slab of Si(100)-(2×1) with each dimer atom capped by one H and HCl subsequently added at an areal density of 0.8 nm⁻², recoil ejection of SiH2 from the surface, 1.18 nm² cell, 0 K, initial velocity along the outward normal given to the whole SiH2 unit, which is anchored by 2 Si-Si bonds and whose Si sits 1.78 Å below the top atom / r²SCAN / mean length of its Si-Si bonds to the surface (before the kick): 2.35 Å / mean Si-H bond length within the group (before the kick): 1.48 Å / Q_Bader(group) before recoil: 0.04 e